PBE0-D3(BJ) run on gaseous Si(CH3)3(OC(CF3)(CHC(CF3)(O))) finished: longest C–O bond distance = 1.30 Å, shortest C-C bond length = 1.350 Å, maximum carbon–carbon bond distance = 1.55 Å, r_min(C–F) = 1.320 Å, longest C–F bond distance = 1.34 Å